{"compound": "a-InGaZnO₄ obtained at a quenching rate of 270 K ps⁻¹", "system": "Zn atom (bonded to 4 O; 3.62 Å from the defect) at an O vacancy (charge +2; the missing O was bonded to 2 In and 1 Zn; nearest metals Zn at 2.0 Å, In at 2.0 Å, In at 2.6 Å, Ga at 3.1 Å and Ga at 3.2 Å)", "method": "LAK on r2SCAN geometries", "remark": "such values missed their lab check; a learned potential made the glass", "⁶⁷Zn quadrupole coupling constant (C_Q) [MHz]": 26.8}